Simulation summary

Formula, Space group, Case, Theory, Remark, Result
amorphous Ga-Zn oxide (Ga:Zn = 1:5), -, "Zn atom (bonded to 4 O at 1.94 to 2.07 Å) (the higher in coupling of 2 such), defect-free, quenched sample 4", HSE06 on r2SCAN geometries, such values missed their lab check; a learned potential made the glass, nuclear quadrupole coupling constant C_Q of ⁶⁷Zn 23.8 MHz
"bare (010) surface of NiSi (space group Pnma, b < a and b < c)", -, "C atom (bonded to 3 H and Si; one of 6 alike) of intact adsorbed SiMe3(NHSiMe3), adsorbed at a surface density of 0.44 × 10¹⁴ per cm²", r2SCAN ΔSCF on r2SCAN+rVV10 geometries, "not checked against measurements; the thin slab distorts; the surface is metastable, as it has a lower form; at best metastable, as a reacted form is lower", "core-level C 1s binding-energy shift (relative to C bonded to 3 H and Si in gaseous SiMe3(NHSiMe3), after adding the adsorbate-free surface's work function) -0.78 eV; initial-state part of the C 1s shift (relative to C bonded to 3 H and Si in gaseous SiMe3(NHSiMe3), after adding the adsorbate-free surface's work function) 1.60 eV; final-state (screening) part of the C 1s shift (relative to C bonded to 3 H and Si in gaseous SiMe3(NHSiMe3), after adding the adsorbate-free surface's work function) -2.38 eV"
gas-phase dissociation BCl2(hmds)⁺ → BCl2⁺ + hmds, -, hmds: bis(trimethylsilyl)amido, ωB97M-V//ωB97X-D3(BJ), not checked against measurements, reaction energy for dissociation at 0 K 4.39 eV
c-BAs, -, "C–C complex (C_As–C_As), charge state 0, Cs symmetry", PBEsol at r2SCAN's lattice, the structure may be metastable in r2SCAN; further local modes may be missing, "length of the shortest C–B bond at the defect center in a supercell of 64 lattice sites with single-k-point sampling 1.604 angstrom; mean distance from C to 3 B neighbours for the defect's C with the longer distance to its nearest B, 64-site cell, one k-point 1.622 angstrom"
the reaction Hf(NH2)Cp2Cl2* → HfCp2(NH)Cl2* + H* on Hf/N-terminated HfN(100), -, -, RPBE//rev-vdW-DF2, "an adsorbate's ring lies on the surface, and has nearly left its metal", activation energy from the adsorbed reactant 1.06 eV
4H-SiC, -, "P–C complex (P_Si–C_i), most stable configuration of each charge state", hybrid DFT (HSE06), the spin is unsure; not checked against measurements, "lowest principal elastic dipole moment at charge +1 and EF = Ev (positive sign: defect expands the lattice) 8.2 eV; P2 (principal elastic dipole components ordered P1 ≤ P2 ≤ P3, positive = expansive), q = +1, EF = E_VBM 9.0 eV; highest elastic dipole principal value for the defect with charge +1, Fermi level at the top of the valence band (expansion positive) 28.2 eV"
wurtzite GaN with 8.33% Mg and 8.33% Zr on the cation sublattice, -, "(0001) thin film, in-plane biaxial strain -2%, one Ga40Mg4Zr4N48 quasirandom supercell, homogeneous ferroelectric switching along the path through the planar h-BN-like configuration", DFT (PBEsol), not checked against measurements, "polarization switching barrier 516.4 meV per formula unit; ΔE between final and initial polarization states, E_final − E_initial, with dopants kept on their original sites 4.0 meV per formula unit; ½ΔP on switching, c-axis component 135.0 μC cm⁻²"
HCO adsorbed on Rh(111) precovered with 1.9 (EtCp) per nm², -, 1.57 nm² cell, rev-vdW-DF2, -, net adsorbate charge (Bader partitioning of the electron density) -0.49 e; ΔΦ_ads 0.06 eV; ω_max of the adsorbate (harmonic) 2809 cm⁻¹
(110)-oriented silicon in which every top surface atom carries one H atom, -, "etch step (*Si)(*SiH)SiI2 + HI(g) → (*Si)SiI3 + *SiH2 (HI breaking the Si-Si chain bond; once the site has reacted with 1 HI), simulation box with 1.25 nm² in-plane area", r2SCAN+rVV10, other bonds change too, ZPE correction to the reaction energy (separated reactants → product) 0.09 eV
hydroxylated α-Al2O3(0001) (15.3 bridging OH nm⁻²), -, "reaction O-H* + AsCl3 → O-AsCl2* + HCl (first ligand exchange), simulation box cross-sectional area: 1.37 nm2", transition-state theory on r2SCAN+rVV10, this method missed its lab check on barriers, log10 of the first-order rate constant in s⁻¹ for barrier crossing from the adsorbed state at 400 °C 9.2
F-43m InSb containing 4.5×10²⁰ cm⁻³ of Y_In defects (3.12% of In sites), -, "periodic dopant array, charge state q = 0, cell fixed to the undoped r2SCAN+rVV10 lattice, no SOC", TASK on r2SCAN geometries, not checked against measurements, cell volume times rms matrix element of the dopant potential between conduction states separated by 0.83 Å⁻¹ and lying 0.74 eV from the band edge 120 eV Å³
cubic CaF2, -, "Sn at an interstitial site (Sn_i), at the energy minimum of the migration path", DFT (PBEsol), depends on the cell's size; a rival form or path lies close; not checked against measurements, "lowest principal elastic dipole moment at charge +2 and EF = Ev (positive sign: defect expands the lattice) 15.8 eV; P2 (principal elastic dipole components ordered P1 ≤ P2 ≤ P3, positive = expansive), q = +2, EF = E_VBM 15.8 eV; highest elastic dipole principal value for the defect with charge +2, Fermi level at the top of the valence band (expansion positive) 17.4 eV"
B2H6 on an unpassivated rutile SnO2(110) surface, -, "coverage 0.78 per nm², reacted: split into B2H5 (on O) and H (on O), 2 B-H bonds opened", r2SCAN+rVV10, "not checked against measurements; electrons probably enter the slab's conduction band, so it's sensitive to the cell and method; depends on the slab's thickness; other products may be lower", "energy of reactive adsorption from the gas phase, negative for exothermic adsorption -3.75 eV"
V_O + 2H near the Al2O3/4H-SiC(0001) interface, -, "0.8 Å from interface 1 on the amorphous Al2O3 side, Si-face (0001) 4H-SiC/Al2O3 interface", TASK, one site in one model; shallow levels aren't counted, "favoured charge state with the Fermi energy at the 4H-SiC VBM 2 e; q(EF = EC), 4H-SiC 0.00 e"
gas-phase dissociation MgCl(NEt2) → Mg(NEt2) + Cl, -, -, CCSD(T)//ωB97X-D3(BJ), not checked against measurements, energy required to break the bond at T = 0 K 4.93 eV
amorphous In-Ga-O with In:Ga = 2:1, -, "In atom (with a share of the trapped electrons; neighbours O at 2.11, 2.12, 2.24 and 2.39 Å; nearest metal Ga at 2.65 Å; 3.33 Å from the defect) at interstitial H (charge -1; as a hydroxyl; nearest metals In at 2.4 Å, Ga at 2.4 Å, In at 2.6 Å, In at 2.6 Å and In at 3.1 Å)", r2SCAN ΔSCF, "not checked against measurements; a learned potential made the glass; metals trap two of the electrons, and in HSE06 such forms are almost never as stable as charge +1; includes a lasting rearrangement of the glass; without the cell's charged background, about 0.2 eV higher per unit of positive charge", "In 3d chemical shift in binding energy, referenced to the average of all In sites in the defect-free film -0.44 eV"
substitutional Sn on the Ni site of the Σ9(221)[1-10] symmetric tilt grain boundary in CsCl-type NiAl, -, number of solute atoms per unit GB area = 4.06 nm⁻², LAK + Landauer transport, the same calculation in r2SCAN missed its lab check on pure metals' clean boundaries; a lower structure may exist; may not be converged, ΔγGB (specific resistance change from the clean GB) 0.22 fΩ m²; specific resistance (resistance × area) 1.40 fΩ m²; mean electron reflectivity 59.7 %; Landauer–Büttiker conductance per unit area 0.4264 ×10¹⁵ S/m²
sublimation Co2(C8H17N2)4(s) → Co2(C8H17N2)4(g) (C8H17N2 has SMILES CC[N-]C(C)=NC(C)(C)C), -, "molecular solid, P21/c, 4 f.u. per primitive cell", r2SCAN-D4//rev-vdW-DF2, the same calculation in rev-vdW-DF2 missed its lab check on differences between like compounds, electronic energy change on sublimation (no vibrational terms) 163.4 kJ mol⁻¹; Δ_subH at 298 K (approximated by static Δ_subE − 2RT) 158.4 kJ mol⁻¹; dispersion component (D4) of the static energy of sublimation 115.6 kJ mol⁻¹
Fe on Ga's site with added H near the interface of Si3N4 on the polar faces of GaN, -, "Ga-face GaN(0001)/Si3N4, interface no. 1, 3.2 Å on the GaN side", DFT (r2SCAN), one site in one model; one charge is only metastable; its depth differs with its charge; not checked against measurements, energy of the 0/-1 transition level relative to the valence-band edge of GaN 3.11 eV
C at an interstitial site near the interface between (1-100)-oriented 4H-SiC and its SiO2 overlayer, -, "1.0 Å into the amorphous SiO2 from interface 2, bonded to 1 C + 1 O at charge +2, bonded to 1 C + 1 O + 1 Si at charge -2", hybrid DFT (HSE06), one site in one model; a metastable level; includes a wider rearrangement of the stack; the defect moves or rebonds away from this site; not converged with the cell's size; this method missed its lab check; includes rebonding, "vertical charge transition level (charge +1 to 0) above the valence-band maximum of 4H-SiC 2.58 eV; relaxation energy after the vertical transition from charge +1 to 0 2.57 eV; mass-weighted atomic displacement on charge capture or emission, ΔQ (+1/0) 14.3 amu^½ Å"
HCOOH adsorbed on Ru(0001) precovered with 2.5 acac per nm², -, "1.59 nm² cell, acac: acetylacetonate", r2SCAN+rVV10//rev-vdW-DF2, the same calculation in rev-vdW-DF2 missed its lab check on clean surfaces, chemisorption or physisorption energy (negative if bound) -0.87 eV
gaseous ZnMe(NHtBu), -, name: (tert-butylamido)(methyl)zinc, G0W0@ωB97X-D3(BJ)//ωB97X-D3(BJ), not checked against measurements, "negative of the energy of occupied level 14 relative to vacuum, counted from the highest, degenerate levels grouped 16.6 eV; negative of the energy of occupied level 15 relative to vacuum, counted from the highest, degenerate levels grouped 16.7 eV; negative of the energy of occupied level 16 relative to vacuum, counted from the highest, degenerate levels grouped 18.2 eV; negative of the energy of occupied level 17 relative to vacuum, counted from the highest, degenerate levels grouped 21.9 eV; negative of the energy of occupied level 18 relative to vacuum, counted from the highest, degenerate levels grouped 22.3 eV; negative of the energy of occupied level 19 relative to vacuum, counted from the highest, degenerate levels grouped 23.6 eV"
polar o-ZrO2 with 6.25% of the cations replaced by Er and 1.56% of the O sites left vacant as compensation, -, "(111)-oriented film at 0% epitaxial strain, biaxial, one Zr30Er2O63 special quasirandom structure, uniform switching in which polar layers become spacers and vice versa", HSE06 on r2SCAN+rVV10 geometries, 4f levels left out, calculated band gap (at the transition state) 5.14 eV
monoclinic (P21/c) Hf0.5Zr0.5O2 with Ho on 6.25% of the cation sites and compensating vacancies on 1.56% of the O sites, -, "stress-free, one quasi-random Hf15Zr15Ho2O63 cell", DFT (PBEsol), not checked against measurements, total energy relative to the ferroelectric orthorhombic phase (Pca21) -46.5 meV per formula unit
reaction Ir(Me-amd)(CO)2* + O* → Ir(Me-amd)(CO)* + CO2* on Ir(111) precovered with 7.4 O per nm², -, "1.61 nm² cell, Me-amd: N,N'-dimethylacetamidinate", harmonic transition-state theory on RPBE//rev-vdW-DF2, "the barrier may be too high, as the path starts above the reactants' lowest state; the barrier may be too low, as DFT didn't follow the whole path; DFT didn't follow the whole path; may be too fast, as any rise to the separated fragments isn't counted", "log10 of the forward rate coefficient in s⁻¹ per surface site at 200 °C, for unit coverages of the reactants -1.2; log10 of the forward rate coefficient in s⁻¹ per surface site at 300 °C, for unit coverages of the reactants 1.6; log10 of the forward rate coefficient in s⁻¹ per surface site at 400 °C, for unit coverages of the reactants 3.5"
"fluorinated monoclinic HfO2(-111), with 18.3 F per nm²", -, "surface Hf atom (bonded to 4 F and 4 O; 2.2 Å below the adsorbate-free surface's top heavy atom) beside intact adsorbed AsH3, coverage 0.76 per nm²", PBEsol ΔSCF on r2SCAN+rVV10 geometries, "its lab check passed, but had no case like this; the surface is metastable, as it has a lower form; a bond of the surface opens; less sure for a transition metal in a compound", Hf 4f7/2 BE shift from the substrate signal 0.93 eV
Pd substituting for Al at the (211) twin boundary in θ-CuAl2, -, "substituting for Al 0.7 Å from the boundary plane, one solute atom per 0.74 nm²", DFT (r2SCAN), not checked against measurements, E_seg relative to a substitutional site in bulk CuAl2 (negative if bound) -0.68 eV
the reactant complex of the gas-phase abstraction Ni(acac)2 + NH2 → Ni(CH3C(O)CHC(CH2)O)(acac) + NH3, -, quartet; acac: acetylacetonate, PBE0-D3(BJ)//ωB97X-D3(BJ), not checked against measurements; a ground state's spin is unsure, "H(298 K) − ΣH(free reactants, 298 K) -66.6 kJ mol⁻¹"
wurtzite AlN, "P63mc, no. 186", "Zn–Zn complex (Zn_Al–Zn_Al), charge +1, spin 3/2, about Cs symmetry, nucleus: Al with 4 N at 1.87 to 1.91 Å, 1.91 Å from the atom with the most spin, mean of 2 alike, the higher in isotropic coupling's size of 2 such", PBEsol on HSE06 geometries, -, ²⁷Al CQ 4.54 MHz; ∫(ρ↑ − ρ↓) dV over the atom's Voronoi cell 0.000 electrons
dissociative electron capture by gaseous FeBr(CO)3 to give Fe(CO)3⁻ and atomic bromine, -, -, CCSD(T)//ωB97X-D3(BJ), not checked against measurements; some of this molecule's thresholds have a large triples correction; a ground state's spin is unsure; spin-contaminated, thermodynamic energy threshold E_thr at 0 K 1.36 eV
(0001)-oriented β-Si3N4 with 6.0 NH2 and 6.0 NH surface species per nm², -, "loss peak (mostly the symmetric N-H stretch of weakly hydrogen-bonded NH2 bonded to Hf and Si) in the infrared difference spectrum (after less before, reacting groups only, field normal to the surface, 20 cm-1 line width) of the step N-HfCl(NH2)2* + NH3 → N-Hf(NH2)3* + HCl (earlier: HfCl4 binds at N-H and loses Cl as HCl, then NH3 replaces the grafted group's Cl with NH2, releasing HCl (twice)), computational cell 1.5 nm² in area", r2SCAN+rVV10, not checked against measurements; the product may have lower forms, "per-cell reduction in infrared intensity IIR, from peak height as a single-line equivalent 19 km/mol"
β-Ga2O3, "C2/m, no. 12", "Cr on the Ga site (Cr_Ga), charge +3, on the Ga site with 4 O at 1.84 to 1.87 Å, atom: Ga with 4 O at 1.81 to 1.98 Å, 3.1 Å from the defect", HSE06 ΔSCF on r2SCAN geometries, "such values missed their lab check, which had only other elements", Ga 2p core-level shift relative to the same site in the perfect crystal 1.41 eV; Ga 2p core-level shift with respect to the site-averaged pristine bulk value 1.46 eV